Compound; Space group; Functional; Magnetic moment [μB/atom]
La2 Li1 Ni1 O5; Ima2; r²SCAN; 0.00
Br6 Lu1 Rb3; P2₁/c; r2SCAN+rVV10; 0.00